At the r²SCAN+rVV10 with HSE06 band edges level, interstitial iron (Fe_i) in rhombohedral Bi2Te3 (remark: a lower state may be missing; a further charge may be stable; a charge may not be stable; this method missed its lab check) shows a highest stable charge of 3 e.

According to r²SCAN+rVV10 with HSE06 band edges, interstitial manganese (Mn_i) in cubic AlSb (remark: a lower state may be missing; a further charge may be stable) has a highest stable charge of 2 e.

At the DD-RSH-CAM level, a rhodium-for-gallium substitution (Rh_Ga) in cubic Ga3AlP4 (No. 215) (atomically ordered alloy) (remark: a charge may not be stable) shows a highest stable charge of 2 e and a lowest stable charge of -2 e.

According to r²SCAN with HSE06 band edges, interstitial phosphorus (P_i) in orthorhombic PbZrO3 (No. 55) (remark: a lower state may be missing; a further charge may be stable) has a highest stable charge of 5 e and a lowest stable charge of -3 e.

At the r²SCAN with HSE06 band edges level, O on As's site in Ga7AlAs8 (F-43m) (an ordered alloy, on the 16e site with 1 Al + 3 Ga neighbours at a mean 2.45 Å) (remark: a further charge may be stable; this method missed its lab check) shows a highest stable charge of 1 e and a lowest stable charge of -1 e.

At the r²SCAN with HSE06 band edges level, interstitial fluorine (F_i) in B-Nb2O5 (No. 15) (remark: a lower state may be missing; the guest may have taken a host atom's site; a further charge may be stable) shows a highest stable charge of 4 e.

At the r²SCAN with HSE06 band edges level, an iridium-for-niobium substitution (Ir_Nb) in ferroelectric LiNbO3 (remark: a further charge may be stable) shows a highest stable charge of 4 e and a lowest stable charge of -2 e.

At the HSE06 level, a silver-for-cadmium substitution (Ag_Cd) in cubic CdTe shows a highest stable charge of 0.00 e and a lowest stable charge of -1 e.

According to HSE06, interstitial Ru in 1T-HfS2 (P-3m1) (remark: a lower state may be missing; a further charge may be stable; this method missed its lab check) has a highest stable charge of 2 e.

According to r²SCAN+rVV10 with HSE06 band edges, a sulfur-for-antimony substitution (S_Sb) in tetragonal GaAlSb2 (No. 115) (atomically ordered alloy) (remark: this method missed its lab check) has a highest stable charge of 1 e and a lowest stable charge of 0.00 e.

At the r²SCAN+rVV10 with HSE06 band edges level, an erbium-for-arsenic substitution (Er_As) in monoclinic As2Se3 (occupying 4e with 3 Se neighbours at an average 2.42 Å) (remark: a lower state may be missing; a further charge may be stable) shows a highest stable charge of 2 e and a lowest stable charge of 0.00 e.

At the DD-RSH-CAM level, Br on Sb's site in zinc-blende GaSb (F-43m) (remark: a further charge may be stable) shows a highest stable charge of 2 e and a lowest stable charge of 0.00 e.

At the r²SCAN with HSE06 band edges level, a calcium-for-boron substitution (Ca_B) in cubic BP (remark: this method missed its lab check) shows a highest stable charge of 1 e and a lowest stable charge of -1 e.

At the DD-RSH-CAM level, a silver-for-aluminum substitution (Ag_Al) in cubic Al4Sb3As (No. 215) (atomically ordered alloy) shows a highest stable charge of 0.00 e and a lowest stable charge of -2 e.

At the HSE06 level, Sr on Hf's site in HfSiO4 (I41/amd) (remark: a further charge may be stable) shows a highest stable charge of 0.00 e and a lowest stable charge of -2 e.

At the DD-RSH-CAM level, interstitial Pt in zinc-blende AlP (F-43m) (remark: a lower state may be missing; a charge may not be stable; this method missed its lab check) shows a highest stable charge of 2 e.

According to HSE06, interstitial sodium (Na_i) in rock-salt PbSe (remark: a lower state may be missing; this method missed its lab check) has a highest stable charge of 1 e and a lowest stable charge of 0.00 e.

According to HSE06, a hydrogen-for-antimony substitution (H_Sb) in tetragonal Al2SbAs (No. 115) (atomically ordered alloy) (remark: a charge may not be stable) has a highest stable charge of 2 e and a lowest stable charge of 0.00 e.

At the DD-RSH-CAM level, a silicon-for-selenium substitution (Si_Se) in orthorhombic Sb2Se3 (No. 62) (Wyckoff position 4c, coordinated by 3 Sb at an average distance of 2.87 Å) (remark: a further charge may be stable) shows a highest stable charge of 4 e and a lowest stable charge of -2 e.

According to r²SCAN with HSE06 band edges, interstitial arsenic (As_i) in cubic MgZn3Se4 (No. 215) (atomically ordered alloy) (remark: a lower state may be missing; the guest may have taken a host atom's site; a further charge may be stable) has a highest stable charge of 3 e.

At the HSE06 level, Sn on Sb's site in BiSbTe3 (P2/m) (an ordered alloy) (remark: this method missed its lab check) shows a highest stable charge of 0.00 e and a lowest stable charge of -1 e.

At the HSE06 level, a fluorine-for-arsenic substitution (F_As) in cubic InAl3As4 (No. 215) (atomically ordered alloy) (remark: a further charge may be stable) shows a highest stable charge of 2 e.